Simulation summary

In the lab, SnO2 (phase not stated) shows a band gap of 3.5 eV (approximate value, undoped n-type). At the DFT-HSE06 level, the tin oxide SnO<sub>2</sub> (C2/m, No. 12) shows a computed electronic band gap of 2.96 eV. At the DFT-PBEsol level, ZrAuPO<sub>5</sub> (C2/c, No. 15) shows a lowest optical phonon frequency at Γ (imaginary shown as negative) of -159.0 cm^-1, a relative permittivity ε<sub>r</sub> (electronic contribution, averaged over directions) of 4.393 and a mean long-wavelength refractive index of 2.096. According to DFT-PBEsol, Ga<sub>7</sub>N<sub>3</sub>SbAs<sub>3</sub> (R3, No. 146) (remark: doubtful: the gap is so narrow that the bands may be inverted) has a hole conductivity effective mass (directional harmonic mean) of 0.854 m_e. At the PET-OMat-S (machine-learned potential) level, intermetallic Zr<sub>5</sub>TiSn<sub>2</sub> (I4/mmm, No. 139) ([001]–[110] shear strain: +3%) shows a strain energy of 3.583 meV/atom and a τ<sub>shear</sub> of 1.735 GPa. According to DFT-PBEsol, intermetallic WPt<sub>2</sub>Ni (I4/mmm, No. 139) has a mean density of states in a window of roughly ±0.2 eV centred on E<sub>F</sub> of 0.688 states/eV per atom, an average electron speed at the Fermi level of 3.488 10⁵ m/s, a G<sub>Hill</sub> of 129.4 GPa, a Young's modulus (Voigt–Reuss–Hill average) of 340.5 GPa, a c<sub>11</sub> of 403.4 GPa and a c<sub>12</sub> of 266.2 GPa. According to DFT-r2SCAN, intermetallic Au<sub>2</sub>ZrAl (P4/mmm, No. 123) (using the Au<sub>2</sub>AgAl cell parameters) has a computed electronic band gap of 0.00 eV. According to DFT-PBEsol, CaCs<sub>2</sub>Cl<sub>2</sub>I<sub>2</sub> (I4/mmm, No. 139) (uniaxial strain ∥ [100]: -1.5%) has a cell volume per atom of 39.0 A^3/atom. At the SevenNet-0 (machine-learned potential) level, the sodium lithium gold fluoride NaLiAu<sub>2</sub>F<sub>8</sub> (C2/m, No. 12) (biaxial ε<sub>∥</sub> = +2.4%, (001) plane) (remark: without LO-TO splitting) shows a highest phonon wavenumber at q = 0 (without LO–TO splitting) of 549 cm^-1.